r2SCAN meta-GGA gives Fe2CuGa3 (P4/mmm) a net magnetic moment μ of 0.64 μB/atom.
DFT (PBEsol) predicts that CuAl2-type Fe2B has a net magnetic moment μ of 1.12 μB/atom. In the lab, it shows a saturation moment per atom of 1.27 μB (0 K, absolute saturation).
r2SCAN meta-GGA predicts that Pb2HfRuO6 (I4/m, no. 87) has a net magnetic moment μ of 0.20 μB/atom.
r2SCAN meta-GGA gives a (10-10)-oriented CoPd surface (P-3m1, no. 164) (9.1 Å film) a net magnetic moment μ of 1.14 μB/atom.
DFT (PBEsol) gives a (1 0 0)-oriented Zr2VSi2 surface (P4/mbm, no. 127) (13.3 Å film) a net magnetic moment μ of 0.20 μB/atom.
HISS gives a (0 0 1)-oriented Rb2VSe5 surface (C2, no. 5) (14.8 Å film) (remark: not the ground state) a net magnetic moment μ of 0.04 μB/atom.
GAM gives a (110)-oriented film of TiMnRhGe (about 13 Å thick) (remark: doubtful) a net magnetic moment μ of 0.23 μB/atom.
DFT (PBEsol) predicts that HfMn2O3 (P-62c, no. 190) has a net magnetic moment μ of 1.20 μB/atom.
DFT (PBEsol) predicts that Sc2MnRh3 (P-3m1, no. 164) has a net magnetic moment μ of 0.75 μB/atom.
HSE06+D3(BJ) predicts that TaCr2S6 (P-31m, no. 162) has a net magnetic moment μ of 0.58 μB/atom.
sX-LDA gives a (1 0 0)-oriented trirutile Ta2VO6 surface (9.5 Å film) (remark: not the ground state) a net magnetic moment μ of 0.33 μB/atom.
GAM predicts that a (1 0 0)-oriented FeSO4 surface (Pmn21, no. 31) (5.9 Å film) (remark: not the ground state) has a net magnetic moment μ of 0.67 μB/atom.
HSE06+D3(BJ) gives a sheet of CuS2C2O6F6 (P-1) (2 layers) a net magnetic moment μ of 0.06 μB/atom.
r²SCAN+rVV10 predicts that CaPdMnGe2 (I-4m2, no. 119) has a net magnetic moment μ of 0.74 μB/atom.
HSE06 hybrid DFT gives the (100) surface of La3Mn2N5 (Immm) (5.4 Å film) (remark: not the ground state) a net magnetic moment μ of 0.47 μB/atom.
r2SCAN meta-GGA gives a (1 1 0)-oriented HfFe2Ge surface (Fm-3m, no. 225) (8.4 Å film) a net magnetic moment μ of 1.03 μB/atom.